DFT results

dried amorphous SiO$_2$ substrate with exposed, strained silicon sites and 1.4 × 10¹⁴ free OH groups per cm², O atom (in CHO2; bonded to C, and to Si of the surface) of reacted HCOOH (split into CHO2 (on Si) and H (on O)), coverage 0.69 per nm²; r²SCAN ΔSCF on r²SCAN+rVV10 geometries (remark: its lab check passed, but had no case like this; one small patch, and a learned potential made the glass; the surface is metastable, as it has a lower form; other products may be lower); O 1s binding energy (referenced to the vacuum level of the adsorbate-free surface, calibrated to one measured line) 539.68 eV; O 1s relative binding energy (substrate line set to zero) 1.51 eV; initial-state contribution to the O 1s core-level shift relative to the substrate peak 1.33 eV; final-state component of the O 1s CLS (referenced to the substrate line) 0.18 eV